Simulation summary

According to HSE06+SOC, p-type conduction in inverse perovskite Sr$_3$SnO has a peak τ-scaled power factor σS²/τ at 600 K under the constraint abs(S) ≥ 100 μV K⁻¹ of 7.1 ×10¹⁰ W/(m K² s) and a peak τ-scaled power factor σS²/τ at 900 K under the constraint abs(S) ≥ 100 μV K⁻¹ of 17 ×10¹⁰ W/(m K² s).
At the r²SCAN+SOC level, negative charge carriers (e⁻) in BiIn$_2$GaS$_6$ (No. 11) shows a S (300 K, doping 1e+18 cm⁻³) of -513 μV K⁻¹, a S (300 K, doping 1e+19 cm⁻³) of -317 μV K⁻¹, a S (300 K, doping 1e+20 cm⁻³) of -138 μV K⁻¹ and a S (300 K, doping 1e+21 cm⁻³) of -46 μV K⁻¹.